compound  symmetry  system  functional  remark  result
gas-phase ion-pair formation e⁻ + HfCl3(OMe) → HfCl3⁻ + OCH3⁺ (rearranged) + e⁻  -  -  ωB97M-V//ωB97X-D3(BJ)  not checked against measurements  reaction threshold energy from thermochemistry at 0 K 11.18 eV
CaTiO3 perovskite  -  (001) film clamped to the lattice of SrRuO3, space group Pmn21, pseudocubic axes a ≤ b  r²SCAN+rVV10  not checked against measurements; the cell is polar, so this may be a frozen ferroelectric's response  ionic polarisation using formal charges 22.9 μC/cm2
orthorhombic Pca2_1 HfO2 doped with Sn on 3.12% of the cation sites, with uncompensated vacancies on 1.56% of the O sites  -  fully relaxed (zero stress), one Hf31SnO63 SQS realization, single ferroelectric domain, Voigt axes 1 ∥ long lattice vector and 3 ∥ P counted from fluorite  r²SCAN+rVV10  not checked against measurements  elastic stiffness C11 388 GPa; elastic stiffness C22 392 GPa; elastic stiffness C33 390 GPa; elastic stiffness C23 126 GPa; elastic stiffness C13 109 GPa; elastic stiffness C12 143 GPa
a-HfO2 (6.7 OH/nm²)  -  reaction MoCl5 → MoCl4* + Cl* at a full inhibitor layer of butylphosphonic acid (bound by BuPO3H2 + OH* → PC4H10O3* + H2O; 3.3 per nm²), 1.19 nm² surface unit cell, gas-phase pressure of 10 Pa  transition-state theory on optB88-vdW//r²SCAN+rVV10  not checked against measurements; an unconfirmed saddle; one patch of a glass that a learned potential made; the product can fall back, so it assumes a further step that takes 1 s; with estimated vibrations  log₁₀ of the net reaction rate per surface site (s⁻¹) at 250 °C, side reactions ignored -12.0; log₁₀ of the net reaction rate per surface site (s⁻¹) at 400 °C, side reactions ignored -12.4; log₁₀ of the net reaction rate per surface site (s⁻¹) at 550 °C, side reactions ignored -12.7
one Y atom on free-standing graphene with a single C vacancy  -  -  rev-vdW-DF2 on r²SCAN+rVV10 geometries  not checked against measurements  activation energy for penetration of the sheet from the site where it lands 5.32 eV
amorphous HfSiO4 network  -  reaction Hf-O + H2 → Hf-H + H-O of one molecule with one Hf-O bond, reaction at one typical 2.07 Å bond, where the attacked Hf has 6 O ligands and the departing O binds 1 Si and 2 Hf at 100° and 141° to that bond  rev-vdW-DF2 on r²SCAN+rVV10 geometries  barely checked against measurements; a learned potential made the glass; probably about 0.2 eV too low, to judge by coupled cluster on molecules; the search is unsure in glasses with a metal; the attacked bond doesn't fully break  energy of the transition state with respect to the separated reactants (free molecule and glass) 1.95 eV; Ea (from the molecule's lowest state next to the bond) 1.71 eV
gas-phase reaction Si(OiPr)4 → Si(OH)(OiPr)3 + propene  -  -  ωB97M-V//PBE0-D3(BJ)  not checked against measurements  ΔH‡ (298 K), one step 249.1 kJ/mol; Gibbs free energy of activation at 298 K and 1 bar (one step) 243 kJ/mol; Gibbs free energy of activation at 500 K and 1 bar (one step) 239 kJ/mol; Gibbs free energy of activation at 700 K and 1 bar (one step) 234 kJ/mol
C  #227  ordered substitutional alloy with N occupying 1/16 of the C sites, neutral C15N supercell, space group R3m  DFT-PBEsol  may be of another magnetic state  average lattice constant a (per host unit cell) 3.573 Å; averaged lattice parameter α (host-cell basis) 88.84 deg; mean cell angle β (of the host's cell) 91.16 degrees; mean cell angle γ (of the host's cell) 91.16 degrees